Simulation summary

crystal; space group; case; theory; theoretical E_g [eV]
Mg2GeSiO6; Cc; +1.2% uniaxial strain along [010]; HSE06@PBE; 5.52